DFT results

The (10-12) face of Ru3Nb2Mg (space group P-3m1) was studied in r2SCAN meta-GGA, where its surface energy equals 2.49 J/m2.